Relaxed structures from a DFT study of As on Zn's site in MgZn7Se8 (F-43m)

They can include metastable forms and reference structures, such as a clean host or a free molecule. Learned potentials proposed many of the starting structures, and made any amorphous part.

A periodic cell (AsMg8Se64Zn55, charge +1), relaxed in r2SCAN:
128
Lattice="-11.4043 0 11.4043 0 11.4043 11.4043 -11.4043 11.4043 0" pbc="T T T"
Zn -2.836 2.837 0.015
Mg -5.701 5.699 0.015
Zn -8.571 8.572 0.022
Zn -2.84 0.014 2.839
Zn -0.019 2.835 2.833
Zn -11.395 8.565 2.844
Zn -8.568 11.392 2.84
Zn -5.701 2.855 2.855
Zn -8.552 5.707 2.854
Zn -2.855 5.704 2.856
Zn -5.705 8.552 2.855
Se -4.278 4.276 4.278
Se -7.128 7.126 4.278
Se -9.978 9.974 4.278
Se -12.834 12.829 4.278
Mg -5.707 0.012 5.708
Zn -8.553 2.854 5.706
Zn -2.855 2.855 5.7
Mg -11.392 5.694 5.708
Zn -5.704 5.703 5.703
Mg -0.014 5.698 5.702
Zn -14.202 8.606 5.657
Zn -8.552 8.552 5.701
Zn -2.855 8.551 5.704
Zn -11.406 11.404 5.689
Mg -5.702 11.389 5.703
Zn -8.606 14.203 5.662
Se -7.13 4.275 7.13
Se -4.278 7.126 7.129
Se -12.821 9.986 7.136
Se -9.992 12.814 7.135
Se -9.942 7.159 7.162
Se -7.161 9.939 7.162
Se -15.65 12.868 7.162
Se -12.87 15.647 7.162
Zn -11.391 8.554 8.549
Zn -14.255 11.424 8.549
Zn -8.578 0.02 8.577
Zn -11.397 2.836 8.572
Zn -5.707 2.854 8.553
Zn -14.211 5.663 8.6
Zn -8.553 5.702 8.553
Zn -2.855 5.707 8.552
Zn -17.152 8.615 8.617
Zn -5.702 8.551 8.552
Zn -0.023 8.573 8.571
Zn -8.55 11.396 8.55
Zn -2.841 11.393 8.567
Zn -5.666 14.207 8.603
Zn -11.414 14.26 8.551
Zn -8.613 17.157 8.614
Se -7.161 7.158 9.943
Se -9.945 9.944 9.947
Se -12.858 12.86 9.947
Se -15.648 15.645 9.941
Se -9.981 4.274 9.979
Se -12.821 7.134 9.988
Se -15.668 9.991 9.992
Se -4.278 9.974 9.977
Se -18.534 12.83 9.982
Se -7.133 12.814 9.993
Se -9.993 15.673 9.993
Se -12.836 18.53 9.98
Zn -8.575 2.834 11.393
Zn -11.404 5.691 11.407
Mg -5.708 5.694 11.392
Zn -14.259 8.551 11.419
Zn -8.548 8.553 11.392
Zn -2.844 8.565 11.394
Zn -17.119 11.404 11.406
Mg -11.404 11.4 11.405
Zn -5.689 11.403 11.406
Zn -14.254 14.259 11.389
Zn -8.551 14.259 11.414
Zn -11.404 17.12 11.404
Mg -11.409 22.802 11.409
Se -12.834 4.277 12.833
Se -9.984 7.133 12.825
Se -18.532 9.976 12.836
Se -7.134 9.983 12.825
Se -15.667 12.811 12.813
Se -4.278 12.83 12.833
Se -18.573 15.633 12.847
Se -12.813 15.668 12.813
Se -9.98 18.531 12.836
Se -15.645 18.563 12.845
Se -15.649 7.16 12.869
Se -12.86 9.943 12.863
Se -21.357 12.854 12.864
Se -9.946 12.859 12.86
Se -7.162 15.647 12.869
Se -12.864 21.347 12.864
Zn -8.6 5.656 14.211
Zn -5.655 8.602 14.207
Zn -17.139 14.197 14.199
Zn -14.195 17.144 14.194
Zn -11.418 8.55 14.261
Zn -14.257 11.391 14.258
Zn -8.549 11.421 14.256
Zn -11.39 14.259 14.254
Se -15.648 9.939 15.648
Se -18.568 12.846 15.644
Se -21.371 15.637 15.642
Se -15.577 15.586 15.571
Se -9.941 15.645 15.648
Se -18.598 18.604 15.626
Se -12.845 18.563 15.646
Se -15.643 21.37 15.645
Se -12.869 7.159 15.65
Se -9.986 9.985 15.672
Se -12.814 12.812 15.67
Se -7.161 12.867 15.651
Zn -11.405 11.403 17.118
Zn -14.205 14.202 17.137
As -17.101 17.09 17.109
Zn -8.612 8.61 17.159
Se -12.837 9.977 18.532
Se -9.983 12.831 18.535
Se -15.645 12.848 18.568
Se -18.637 15.6 18.63
Se -12.851 15.637 18.572
Se -21.378 18.572 18.575
Se -15.616 18.62 18.607
Se -18.578 21.373 18.581
Se -12.864 12.855 21.357
Se -15.643 15.64 21.367
Se -18.572 18.572 21.377
Se -21.358 21.349 21.358

A periodic cell (AsMg8Se64Zn55, charge -1), relaxed in r2SCAN with forces of up to 0.10 eV/Å left:
128
Lattice="-11.4043 0 11.4043 0 11.4043 11.4043 -11.4043 11.4043 0" pbc="T T T"
Zn -11.383 8.584 2.824
Zn -2.858 0.032 2.857
Zn -5.723 2.872 2.865
Zn -8.577 5.722 2.867
Zn -2.864 5.72 2.864
Zn -5.719 8.57 2.862
Zn -8.563 11.416 2.863
Se -4.292 4.293 4.292
Se -7.145 7.145 4.293
Se -9.986 9.998 4.285
Se -12.838 12.859 4.283
Mg -5.705 0.008 5.705
Zn -8.573 2.872 5.711
Zn -2.866 2.872 5.722
Zn -5.722 5.723 5.721
Zn -8.575 8.572 5.722
Zn -2.863 8.57 5.719
Zn -14.156 8.7 5.749
Mg -5.712 11.413 5.714
Zn -11.385 11.459 5.708
Mg -11.4 17.108 5.711
Zn -8.533 14.298 5.793
Se -7.146 4.291 7.146
Se -4.293 7.145 7.145
Se -9.968 7.165 7.17
Se -7.179 9.957 7.18
Se -12.778 10.084 7.19
Se -9.993 12.847 7.153
Se -15.666 12.878 7.172
Se -12.876 15.665 7.175
Zn -5.796 14.302 8.532
Zn -8.559 0.006 8.557
Zn -11.412 2.855 8.556
Zn -5.712 2.872 8.572
Zn -14.239 5.681 8.576
Zn -8.569 5.726 8.57
Zn -2.868 5.722 8.576
Zn -17.142 8.558 8.584
Zn -11.412 8.568 8.569
Zn -5.722 8.572 8.576
Zn -8.572 11.426 8.572
Zn -2.865 11.419 8.565
Zn -14.27 11.451 8.592
Zn -11.42 14.269 8.579
Zn -8.567 17.028 8.564
Zn -11.407 19.951 8.557
Se -9.984 4.275 9.984
Se -12.825 7.127 9.992
Se -7.168 7.163 9.971
Se -15.685 9.974 9.979
Se -9.957 9.953 9.959
Se -4.285 9.998 9.987
Se -18.54 12.831 9.981
Se -7.152 12.847 9.994
Se -12.876 12.887 9.977
Se -15.646 15.647 9.963
Se -10.016 15.683 10.016
Se -12.825 18.536 9.988
Mg -11.398 0.013 11.399
Zn -14.267 2.874 11.403
Zn -8.556 2.854 11.41
Zn -11.409 5.703 11.41
Zn -14.263 8.554 11.412
Zn -8.569 8.567 11.412
Zn -2.825 8.584 11.384
Zn -17.113 11.387 11.394
Mg -11.415 11.417 11.415
Zn -5.708 11.458 11.386
Zn -8.58 14.268 11.419
Mg -17.105 17.094 11.423
Mg -5.71 17.109 11.401
Zn -8.559 19.95 11.404
Zn -14.194 14.324 11.477
Zn -11.464 17.043 11.463
Se -12.841 4.288 12.841
Se -9.989 7.127 12.828
Se -18.551 9.981 12.833
Se -7.19 10.083 12.781
Se -15.674 12.785 12.783
Se -4.283 12.86 12.839
Se -9.988 18.536 12.825
Se -15.704 18.667 12.809
Se -15.665 7.168 12.872
Se -12.866 9.936 12.866
Se -21.358 12.874 12.869
Se -9.978 12.888 12.877
Se -18.557 15.625 12.878
Se -7.175 15.665 12.875
Se -12.912 15.787 12.911
Se -12.863 21.382 12.863
Zn -8.574 5.679 14.24
Zn -5.749 8.697 14.157
Zn -17.142 14.136 14.233
Zn -11.479 14.325 14.195
Zn -11.404 2.873 14.266
Zn -11.412 8.553 14.263
Zn -14.258 11.411 14.257
Zn -8.594 11.452 14.269
Zn -14.87 17.75 14.875
Se -15.429 15.336 15.425
Se -18.622 18.692 15.531
Se -9.963 15.649 15.646
Se -15.644 21.379 15.645
Se -12.872 7.167 15.666
Se -15.657 9.952 15.657
Se -9.978 9.972 15.686
Se -12.783 12.784 15.675
Se -18.611 12.853 15.683
Se -7.173 12.877 15.666
Se -21.343 15.643 15.664
Se -12.806 18.67 15.707
As -16.593 17.421 16.603
Zn -8.583 8.556 17.141
Zn -11.395 11.386 17.112
Zn -14.234 14.138 17.14
Mg -11.421 17.096 17.108
Se -9.982 12.832 18.54
Se -12.836 9.983 18.552
Se -15.684 12.857 18.611
Se -12.879 15.626 18.558
Se -18.572 15.696 18.568
Se -21.351 18.554 18.589
Se -15.525 18.7 18.628
Se -18.569 21.355 18.569
Se -15.665 15.645 21.342
Se -18.589 18.552 21.35
Se -12.868 12.874 21.36
Se -21.352 21.352 21.351

A periodic cell (AsMg8Se64Zn55, atomic moments summing to 0.5 μB), relaxed in r2SCAN:
128
Lattice="-11.4043 0 11.4043 0 11.4043 11.4043 -11.4043 11.4043 0" pbc="T T T"
Zn -2.858 5.698 2.857
Zn -5.709 8.549 2.855
Zn -8.564 11.397 2.86
Zn -11.412 14.246 2.86
Se -4.283 4.268 4.282
Se -7.136 7.121 4.282
Se -9.986 9.967 4.281
Se -12.839 12.822 4.282
Zn -5.709 5.698 5.707
Zn -2.857 8.549 5.708
Zn -14.209 8.603 5.713
Zn -8.559 8.551 5.71
Zn -11.387 11.422 5.702
Mg -5.705 11.397 5.705
Zn -14.26 14.252 5.71
Mg -11.408 17.1 5.705
Zn -8.53 14.279 5.759
Se -7.136 4.267 7.135
Se -4.283 7.121 7.135
Se -12.799 10.01 7.141
Se -9.979 12.829 7.135
Se -9.953 7.152 7.166
Se -7.167 9.941 7.167
Se -15.656 12.855 7.166
Se -12.867 15.641 7.167
Zn -5.761 14.28 8.528
Zn -8.535 17.052 8.534
Zn -14.226 5.659 8.621
Zn -8.56 5.698 8.558
Zn -17.163 8.593 8.636
Zn -11.402 8.552 8.559
Zn -5.711 8.55 8.558
Zn -14.257 11.409 8.56
Zn -8.559 11.408 8.558
Zn -2.862 11.398 8.562
Zn -17.113 14.25 8.558
Zn -11.404 14.251 8.559
Zn -14.26 17.099 8.557
Zn -11.415 19.949 8.564
Se -9.949 9.942 9.949
Se -9.985 4.265 9.983
Se -12.817 7.126 10
Se -7.166 7.151 9.953
Se -15.679 9.991 10.002
Se -4.281 9.967 9.985
Se -18.541 12.822 9.985
Se -7.136 12.829 9.979
Se -12.864 12.857 9.951
Se -15.654 15.639 9.951
Se -9.98 15.671 9.979
Se -12.841 18.525 9.987
Zn -8.565 2.84 11.408
Zn -11.413 5.684 11.412
Zn -14.261 8.549 11.416
Zn -8.56 8.552 11.401
Zn -17.122 11.395 11.411
Mg -11.407 11.399 11.407
Zn -5.703 11.422 11.386
Zn -14.256 14.249 11.401
Zn -2.861 14.246 11.41
Zn -8.56 14.251 11.402
Mg -17.11 17.098 11.408
Zn -11.387 17.107 11.386
Mg -5.705 17.1 11.409
Zn -14.267 19.948 11.413
Zn -8.566 19.949 11.414
Mg -11.414 22.795 11.414
Se -12.839 4.263 12.838
Se -10 7.125 12.817
Se -18.544 9.969 12.838
Se -7.142 10.009 12.799
Se -15.679 12.801 12.811
Se -4.282 12.822 12.839
Se -12.796 15.666 12.795
Se -9.988 18.526 12.841
Se -15.655 7.154 12.869
Se -12.866 9.941 12.865
Se -21.36 12.852 12.868
Se -9.951 12.857 12.864
Se -18.572 15.637 12.867
Se -7.168 15.641 12.867
Se -15.659 18.553 12.877
Se -12.875 21.337 12.874
Zn -8.622 5.657 14.224
Zn -5.713 8.602 14.209
Zn -17.153 14.174 14.217
Zn -14.208 17.092 14.206
Zn -11.418 8.548 14.26
Zn -14.261 11.393 14.259
Zn -8.56 11.409 14.257
Zn -11.403 14.25 14.255
Zn -5.712 14.252 14.259
Zn -8.559 17.1 14.258
Zn -11.415 19.947 14.266
Zn -14.264 22.802 14.263
Se -15.529 15.485 15.525
Se -18.705 18.677 15.555
Se -12.869 7.153 15.655
Se -15.653 9.937 15.652
Se -10.001 9.99 15.679
Se -18.587 12.849 15.665
Se -12.813 12.801 15.678
Se -7.167 12.855 15.656
Se -21.359 15.624 15.663
Se -9.952 15.639 15.654
Se -12.879 18.552 15.659
Se -15.655 21.338 15.655
As -16.737 17.461 16.741
Zn -11.413 11.395 17.12
Zn -8.56 14.25 17.111
Mg -11.409 17.099 17.11
Mg -17.111 22.802 17.111
Zn -8.635 8.592 17.161
Zn -14.22 14.177 17.15
Se -12.839 9.969 18.543
Se -9.986 12.823 18.54
Se -18.524 15.698 18.521
Se -15.666 12.851 18.585
Se -12.87 15.638 18.571
Se -21.366 18.547 18.59
Se -18.577 21.349 18.576
Se -15.553 18.684 18.708
Zn -8.567 11.404 19.969
Zn -11.411 14.245 19.967
Se -12.869 12.852 21.359
Se -15.664 15.625 21.358
Se -18.59 18.546 21.366
Se -21.359 21.342 21.358

A periodic cell (AsMg8Se64Zn55, charge +2, atomic moments summing to 0.7 μB), relaxed in r2SCAN:
128
Lattice="-11.4043 0 11.4043 0 11.4043 11.4043 -11.4043 11.4043 0" pbc="T T T"
Zn -2.833 2.831 0.021
Mg -5.702 5.698 0.034
Zn -8.572 8.57 0.022
Zn -2.838 0.016 2.837
Zn -0.022 2.831 2.833
Zn -11.39 8.566 2.839
Zn -8.573 11.384 2.834
Zn -5.702 2.858 2.86
Zn -8.548 5.705 2.859
Zn -2.86 5.702 2.86
Zn -5.705 8.546 2.86
Se -4.278 4.275 4.279
Se -7.127 7.125 4.279
Se -9.977 9.971 4.282
Se -12.836 12.83 4.282
Zn -14.192 8.617 5.633
Zn -8.618 14.19 5.625
Mg -5.703 0.027 5.704
Zn -8.547 2.858 5.705
Zn -2.86 2.858 5.702
Mg -11.375 5.698 5.704
Zn -5.704 5.702 5.704
Mg -0.032 5.698 5.703
Zn -8.548 8.547 5.701
Zn -2.86 8.546 5.705
Zn -11.404 11.405 5.687
Mg -5.702 11.37 5.703
Se -7.129 4.275 7.129
Se -4.279 7.125 7.128
Se -12.83 9.978 7.137
Se -9.976 12.831 7.135
Se -9.942 7.161 7.163
Se -7.164 9.938 7.164
Se -15.647 12.866 7.163
Se -12.87 15.644 7.164
Zn -5.705 2.858 8.546
Zn -8.547 5.701 8.546
Zn -2.859 5.705 8.547
Zn -5.702 8.546 8.547
Zn -11.386 8.55 8.547
Zn -14.26 11.425 8.55
Zn -8.548 11.39 8.547
Zn -11.421 14.262 8.55
Zn -8.572 0.02 8.572
Zn -11.386 2.832 8.573
Zn -14.192 5.627 8.619
Zn -17.184 8.621 8.624
Zn -0.022 8.57 8.572
Zn -2.834 11.384 8.572
Zn -5.624 14.191 8.618
Zn -8.622 17.187 8.624
Se -7.163 7.16 9.942
Se -9.945 9.946 9.944
Se -12.861 12.862 9.947
Se -15.646 15.643 9.94
Se -9.975 4.278 9.975
Se -12.83 7.135 9.98
Se -15.672 9.979 9.981
Se -4.282 9.971 9.977
Se -18.528 12.832 9.975
Se -7.134 12.832 9.976
Se -9.977 15.673 9.977
Se -12.835 18.525 9.977
Zn -8.573 2.831 11.385
Zn -11.406 5.682 11.405
Mg -5.704 5.697 11.375
Zn -8.549 8.55 11.384
Zn -14.262 8.55 11.425
Zn -2.838 8.566 11.389
Zn -17.125 11.405 11.406
Mg -11.404 11.403 11.404
Zn -5.686 11.405 11.404
Zn -14.26 14.261 11.387
Zn -8.55 14.263 11.42
Zn -11.405 17.119 11.405
Mg -11.406 22.801 11.407
Se -12.836 4.279 12.836
Se -9.98 7.135 12.83
Se -18.529 9.972 12.836
Se -7.138 9.978 12.829
Se -15.674 12.828 12.831
Se -4.282 12.83 12.836
Se -18.568 15.644 12.842
Se -12.831 15.671 12.83
Se -9.977 18.525 12.836
Se -15.653 18.559 12.844
Se -15.647 7.162 12.869
Se -12.864 9.946 12.864
Se -21.352 12.859 12.863
Se -9.947 12.863 12.861
Se -7.164 15.644 12.871
Se -12.867 21.344 12.867
Zn -8.621 5.626 14.191
Zn -5.633 8.617 14.19
Zn -17.183 14.188 14.191
Zn -14.192 17.174 14.191
Zn -11.425 8.55 14.262
Zn -14.262 11.388 14.261
Zn -8.55 11.426 14.26
Zn -11.388 14.262 14.259
Se -12.868 7.161 15.648
Se -15.646 9.938 15.646
Se -18.566 12.836 15.65
Se -7.163 12.866 15.648
Se -21.375 15.644 15.647
Se -15.645 15.638 15.644
Se -9.94 15.644 15.647
Se -18.571 18.565 15.649
Se -9.981 9.979 15.673
Se -12.831 12.829 15.675
Se -12.845 18.558 15.653
Se -15.651 21.366 15.651
Zn -11.406 11.405 17.124
As -17.108 17.108 17.107
Zn -8.624 8.621 17.184
Zn -14.192 14.19 17.181
Se -12.835 9.972 18.529
Se -9.975 12.832 18.529
Se -15.648 12.837 18.566
Se -12.842 15.644 18.568
Se -18.565 15.65 18.566
Se -21.376 18.563 18.565
Se -15.65 18.566 18.572
Se -18.567 21.371 18.567
Se -21.349 21.346 21.35
Se -12.863 12.859 21.353
Se -15.646 15.645 21.375
Se -18.564 18.563 21.377

A periodic cell (AsMg4Se32Zn27, charge -1), relaxed in r2SCAN:
64
Lattice="0 11.4043 0 -11.4043 0 0 0 0 11.4043" pbc="T T T"
Zn -5.693 0.027 0.008
Zn -2.824 2.872 0.016
Zn -8.572 8.582 0.004
Se -4.255 1.426 1.401
Se -9.938 1.493 1.435
Se -7.186 4.286 1.435
Se -1.382 4.305 1.4
Se -10 7.167 1.412
Se -7.131 10.011 1.404
Se -1.471 9.97 1.438
Se -4.246 7.2 1.456
Zn -8.564 0.018 2.824
Zn -5.75 2.83 2.753
Zn -11.394 2.877 2.848
Zn -2.84 5.726 2.804
Zn -0.024 8.584 2.84
Zn -2.837 0.028 2.865
Zn -8.535 5.817 2.862
Zn -5.791 8.534 2.876
Se -4.116 4.067 4.064
Se -7.162 1.474 4.217
Se -9.937 4.285 4.208
Se -1.472 7.183 4.24
Se -9.99 10.012 4.246
Se -4.252 9.965 4.209
Se -1.38 1.429 4.273
Se -7.148 7.146 4.27
Zn -8.536 8.555 5.601
Zn -11.366 0.03 5.686
Mg -5.691 0.017 5.688
Zn -8.569 2.881 5.651
Zn -2.834 2.859 5.733
Mg -11.381 5.732 5.691
Zn -2.819 8.647 5.682
As -5.073 5.276 6.202
Se -9.956 1.458 7.112
Se -1.41 4.256 7.148
Se -9.951 7.225 7.141
Se -7.192 9.987 7.126
Se -1.369 10.035 7.122
Se -4.225 1.448 7.165
Se -7.208 4.201 7.223
Se -4.094 7.434 7.363
Zn -8.544 0.033 8.541
Zn -11.369 2.88 8.542
Zn -2.898 5.652 8.493
Zn -8.58 5.773 8.532
Zn -2.821 0.012 8.554
Zn -5.662 2.867 8.554
Zn -0.017 8.563 8.574
Zn -5.757 8.69 8.593
Se -1.434 1.496 9.935
Se -7.164 7.205 9.939
Se -9.94 9.977 9.931
Se -7.117 1.428 9.988
Se -4.23 4.249 9.979
Se -9.96 4.311 9.961
Se -1.408 7.111 9.978
Se -4.258 10.04 10.007
Mg -11.398 0.022 11.396
Zn -8.541 2.88 11.376
Zn -11.379 5.738 11.385
Mg -5.695 5.734 11.401
Zn -2.836 8.541 11.376

A periodic cell (AsMg4Se32Zn27, charge +3), relaxed in HSE06:
64
Lattice="0 11.4043 0 -11.4043 0 0 0 0 11.4043" pbc="T T T"
Zn -2.839 2.834 0.005
Zn -0.006 5.707 0
Zn -8.57 8.565 0.004
Zn -5.697 11.398 0.002
Se -4.273 1.439 1.432
Se -7.156 4.248 1.418
Se -1.44 4.273 1.435
Se -9.966 7.131 1.431
Se -4.238 7.166 1.421
Se -7.131 9.963 1.436
Se -1.45 9.955 1.445
Se -9.948 1.456 1.456
Zn -2.831 0.009 2.826
Zn -5.819 2.77 2.763
Zn -0.01 2.835 2.835
Zn -8.636 5.584 2.762
Zn -2.775 5.816 2.771
Zn -11.396 8.574 2.826
Zn -5.588 8.628 2.771
Zn -8.569 11.394 2.835
Se -7.162 1.432 4.241
Se -9.973 4.242 4.241
Se -1.426 7.166 4.233
Se -4.238 9.978 4.233
Se -1.438 1.44 4.269
Se -4.324 4.337 4.319
Se -7.067 7.079 4.319
Se -9.964 9.966 4.268
Zn -8.641 2.763 5.592
Zn -2.776 8.628 5.582
Mg -5.696 0.003 5.691
Mg -11.402 5.708 5.691
As -5.709 5.694 5.706
Zn -0.005 11.398 5.692
Zn -2.768 2.769 5.816
Zn -8.634 8.634 5.815
Se -9.973 1.43 7.131
Se -7.088 4.315 7.083
Se -4.324 7.08 7.062
Se -1.44 9.963 7.125
Se -4.245 1.43 7.158
Se -1.422 4.248 7.152
Se -9.972 7.157 7.157
Se -7.156 9.981 7.151
Zn -8.571 0.001 8.565
Zn -11.402 2.833 8.566
Zn -5.596 2.76 8.638
Zn -2.769 5.583 8.63
Zn -8.641 5.806 8.637
Zn -5.82 8.636 8.63
Zn -0.01 8.564 8.563
Zn -2.838 11.393 8.565
Se -1.46 1.456 9.942
Se -9.948 9.943 9.942
Se -7.136 1.43 9.969
Se -4.246 4.241 9.968
Se -9.973 4.268 9.969
Se -1.438 7.13 9.959
Se -7.162 7.158 9.968
Se -4.273 9.966 9.96
Mg -11.398 0.005 11.394
Zn -8.571 2.833 11.398
Mg -5.695 5.709 11.396
Zn -2.83 8.573 11.391

A periodic cell (AsMg4Se32Zn27, charge +2, net moment 1 μB), relaxed in HSE06:
64
Lattice="0 11.4043 0 -11.4043 0 0 0 0 11.4043" pbc="T T T"
Zn -5.689 0.005 0.002
Zn -8.554 2.849 0.001
Zn -2.833 2.847 0.006
Zn -11.399 5.714 0.002
Mg -5.695 5.709 0
Zn -8.556 8.571 0.006
Zn -2.838 8.566 0.006
Se -4.261 1.436 1.427
Se -7.147 4.257 1.44
Se -1.423 4.281 1.431
Se -9.968 7.143 1.427
Se -4.244 7.16 1.444
Se -7.123 9.981 1.431
Se -9.942 1.462 1.455
Se -1.447 9.957 1.457
Zn -8.558 0.001 2.842
Zn -2.838 0.003 2.848
Zn -11.402 2.846 2.842
Zn -5.769 2.793 2.793
Zn -8.611 5.635 2.793
Zn -2.798 5.768 2.806
Zn -11.401 8.566 2.848
Zn -5.635 8.605 2.806
Se -7.151 1.443 4.251
Se -1.418 1.433 4.27
Se -4.253 4.249 4.264
Se -9.961 4.253 4.251
Se -7.155 7.15 4.264
Se -1.438 7.16 4.251
Se -9.97 9.986 4.27
Se -4.244 9.966 4.251
Zn -8.606 2.797 5.63
Zn -2.798 8.605 5.642
Zn -11.398 0.006 5.702
Mg -5.695 0.005 5.7
Mg -11.398 5.709 5.7
As -5.693 5.71 5.701
Zn -2.783 2.793 5.777
Zn -8.611 8.62 5.777
Se -9.966 1.437 7.137
Se -7.123 4.281 7.131
Se -1.424 9.979 7.131
Se -4.244 1.442 7.156
Se -1.432 4.258 7.153
Se -4.254 7.149 7.163
Se -9.961 7.16 7.156
Se -7.146 9.972 7.153
Zn -8.553 0.005 8.563
Zn -2.834 0.001 8.563
Zn -5.62 2.796 8.614
Zn -11.399 2.851 8.563
Zn -2.784 5.635 8.618
Zn -8.608 5.784 8.614
Zn -11.402 8.57 8.563
Zn -5.768 8.62 8.618
Se -1.448 1.462 9.947
Se -9.941 9.956 9.948
Se -7.126 1.436 9.975
Se -9.968 4.277 9.975
Se -4.243 4.254 9.968
Se -1.42 7.144 9.975
Se -7.15 7.16 9.968
Se -4.259 9.983 9.975
Mg -11.397 0.007 11.401

A periodic cell (AsMg4Se32Zn27, charge +1), relaxed in HSE06:
64
Lattice="0 11.4043 0 -11.4043 0 0 0 0 11.4043" pbc="T T T"
Mg -11.398 0.005 0.001
Zn -2.833 2.842 0.009
Mg -5.694 5.709 0.006
Zn -8.562 8.57 0.009
Zn -2.847 8.557 0.021
Se -4.257 1.414 1.418
Se -9.939 1.464 1.449
Se -7.154 4.25 1.449
Se -1.407 4.278 1.415
Se -9.99 7.146 1.418
Se -7.126 9.997 1.415
Se -4.246 7.158 1.469
Se -1.45 9.954 1.458
Zn -5.738 2.79 2.794
Zn -0.002 2.841 2.841
Zn -8.613 5.666 2.794
Zn -2.816 5.713 2.823
Zn -5.691 8.588 2.823
Zn -8.563 11.402 2.841
Zn -0.013 8.557 2.856
Zn -2.847 11.391 2.856
Se -7.155 1.443 4.241
Se -9.961 4.249 4.241
Se -4.201 4.151 4.207
Se -7.253 7.203 4.206
Se -1.41 1.414 4.266
Se -1.463 7.158 4.254
Se -4.246 9.941 4.254
Se -9.99 9.994 4.266
Zn -8.581 2.822 5.647
Zn -11.391 0.013 5.703
Mg -5.695 0 5.702
Zn -2.789 2.792 5.744
As -5.66 5.744 5.669
Mg 0.001 5.709 5.702
Zn -8.612 8.615 5.744
Zn -2.815 8.588 5.701
Se -9.96 1.444 7.128
Se -7.125 4.278 7.133
Se -1.407 9.997 7.134
Se -4.234 1.443 7.162
Se -1.444 4.251 7.161
Se -9.96 7.17 7.162
Se -7.153 9.96 7.161
Se -4.198 7.206 7.264
Zn -8.549 0.01 8.557
Zn -2.833 -0.001 8.57
Zn -5.639 2.822 8.589
Zn -11.393 2.855 8.557
Zn -2.786 5.668 8.622
Zn -8.581 5.764 8.589
Zn -5.736 8.618 8.622
Zn 0 8.57 8.57
Se -1.441 1.465 9.946
Se -9.938 9.962 9.946
Se -7.12 1.442 9.968
Se -4.233 4.249 9.968
Se -9.962 4.284 9.968
Se -1.409 7.147 9.999
Se -7.155 7.17 9.968
Se -4.257 9.995 9.998
Zn -5.694 0.013 11.4
Zn -8.551 2.853 11.399
Zn -11.391 5.71 11.4

A periodic cell (AsMg4Se32Zn27, net moment 1 μB), relaxed in HSE06:
64
Lattice="0 11.4043 0 -11.4043 0 0 0 0 11.4043" pbc="T T T"
Mg 0 -0.001 0.008
Zn -2.85 2.84 0.011
Mg -5.701 5.702 0.003
Zn -2.858 8.546 0.026
Zn -8.564 8.553 0.011
Se -4.269 1.402 1.423
Se -1.39 4.266 1.398
Se -10.001 7.135 1.423
Se -7.138 10.014 1.398
Se -9.949 1.455 1.46
Se -7.161 4.242 1.459
Se -4.254 7.15 1.477
Se -1.456 9.947 1.465
Zn -5.75 2.778 2.819
Zn -8.625 5.653 2.819
Zn -2.809 5.683 2.816
Zn -5.72 8.595 2.816
Zn -0.003 2.841 2.859
Zn -0.018 8.546 2.866
Zn -8.563 11.401 2.859
Zn -2.858 11.386 2.866
Se -4.151 4.106 4.159
Se -7.298 7.253 4.158
Se -7.179 1.445 4.267
Se -1.415 1.403 4.276
Se -9.958 4.224 4.267
Se -1.47 7.15 4.262
Se -4.254 9.934 4.262
Se -10.001 9.989 4.276
As -5.303 6.101 5.312
Zn -11.384 0.02 5.71
Mg -5.701 0.003 5.709
Mg -11.401 5.702 5.709
Zn -2.808 8.595 5.729
Zn -2.812 2.778 5.758
Zn -8.52 2.883 5.764
Zn -8.626 8.591 5.758
Se -9.968 1.435 7.138
Se -7.086 4.318 7.094
Se -1.389 10.014 7.145
Se -4.259 1.445 7.187
Se -1.453 4.243 7.169
Se -9.959 7.145 7.187
Se -7.161 9.951 7.169
Se -4.15 7.253 7.307
Zn -5.755 2.883 8.528
Zn -8.52 5.648 8.528
Zn -8.558 0.008 8.566
Zn -11.395 2.845 8.566
Zn -2.812 5.654 8.634
Zn -5.75 8.592 8.634
Zn -0.003 8.553 8.571
Zn -2.85 11.401 8.571
Se -7.13 1.435 9.976
Se -1.452 1.455 9.956
Se -4.259 4.224 9.967
Se -9.969 4.274 9.976
Se -7.18 7.145 9.966
Se -1.415 7.135 10.009
Se -9.949 9.952 9.956
Se -4.268 9.989 10.009
Zn -5.703 0.02 11.391
Zn -8.559 2.845 11.403
Zn -11.384 5.701 11.391

A periodic cell (AsMg4Se32Zn27, charge -1), relaxed in HSE06:
64
Lattice="0 11.4043 0 -11.4043 0 0 0 0 11.4043" pbc="T T T"
Zn -2.781 2.903 0.045
Zn -0.042 5.598 0.023
Se -4.255 1.371 1.347
Se -7.182 10.05 1.335
Se -9.969 1.458 1.436
Se -7.151 4.207 1.438
Se -9.983 7.095 1.371
Se -4.301 7.237 1.365
Se -1.435 9.947 1.415
Se -1.493 4.358 1.473
Zn -5.75 8.666 2.725
Zn -8.587 0.01 2.831
Zn -5.738 2.717 2.795
Zn -0.068 2.9 2.759
Zn -8.589 5.655 2.81
Zn -11.374 8.545 2.781
Zn -2.842 11.4 2.822
Zn -3.442 6.319 3.423
Se -4.028 3.925 4.011
Se -7.21 7.252 4.097
Se -7.198 1.423 4.249
Se -1.368 1.372 4.236
Se -9.948 4.202 4.218
Se -9.964 9.947 4.243
Se -4.234 9.941 4.211
Se -1.385 7.238 4.279
As -5.177 6.027 5.16
Zn -2.815 2.716 5.722
Mg -11.399 5.659 5.669
Zn -8.577 8.522 5.707
Zn -2.742 8.671 5.726
Zn -11.353 11.392 5.659
Mg -5.692 11.393 5.671
Zn -8.536 2.873 5.757
Se -9.973 1.398 7.11
Se -1.457 4.208 7.131
Se -7.152 4.263 7.128
Se -9.95 7.112 7.148
Se -7.15 9.92 7.128
Se -4.272 1.422 7.179
Se -4.113 7.256 7.189
Se -1.355 10.052 7.162
Zn -11.395 2.82 8.538
Zn -5.782 2.874 8.515
Zn -8.553 5.597 8.529
Zn -11.395 8.52 8.533
Zn -8.546 11.386 8.527
Zn -2.855 0.01 8.568
Zn -2.829 5.657 8.571
Zn -5.728 8.521 8.554
Se -1.459 1.46 9.947
Se -4.241 4.203 9.927
Se -7.169 7.111 9.926
Se -9.938 9.923 9.917
Se -4.264 9.945 9.944
Se -7.131 1.399 9.954
Se -9.996 4.242 9.976
Se -1.392 7.095 9.964
Zn -5.679 11.39 11.334
Zn -8.559 2.819 11.376
Mg -5.692 5.659 11.379
Zn -8.552 8.519 11.372
Zn -2.803 8.544 11.357
Mg -11.384 11.403 11.36
